## MoP (molybdenum phosphide) (P-6m2), vacancy-mediated In diffusion, Mo sublattice, paired with V_Mo, rich limits at the elemental references or the onset of spontaneous vacancy formation, other compounds not considered
DFT (r2SCAN) results
remark: this method missed its lab check; a structure wasn't relaxed in its final electronic state; a saddle isn't fully relaxed; diffusion in real samples may be far faster
Q with thermal equilibrium vacancies (Mo-rich limit): 5.83 eV
Q with thermal equilibrium vacancies (P-rich limit): 4.42 eV